Calculated properties

Calculations on the aqueous cleavage of the Mo-N bond of MoO2(OH)-NHMoO2OH (a cluster model of the oxidised surface of a nitride of Mo) by acid hydrolysis with H3O⁺ (3 further explicit waters, etchant at 1 mol/L, hydrolysis) with ωB97M-V/C-PCM//B3LYP-D4 (remark: this method missed its lab check; the metal has fewer neighbors than in many solids, so may react far more easily than its film; the metal may hold too few waters; ωB97M-V's barriers on metals are below measured ones; forms with a further bridge, which can be much lower, were left out) yield a ΔG‡ at 25 °C (maximum rise in G from the reactants or any prior minimum) of 37.3 kJ mol⁻¹ and a log10 of the per-bond transition state theory rate in s⁻¹ at 25 °C in 1 M etchant of 6.3.